Calculations on orthorhombic Rb3Li2I5 in Immm, orthorhombic with DFT-PBEsol yield a bulk modulus of 14 GPa.
Calculations on MoIr5 in Cmmm (at 4 GPa) with HSE12s yield a volume of 13.9 Å³/atom.
With DFT-r2SCAN, we obtain for monoclinic SnZn4Te2Se3 in Cm, monoclinic a mean distance from the Sn site to its 4 nearest neighbours of 2.917 Å.
Calculations on tetragonal GaAl2N2As in I-4m2, tetragonal with DFT-r2SCAN yield an energy of formation of -0.64 eV/atom.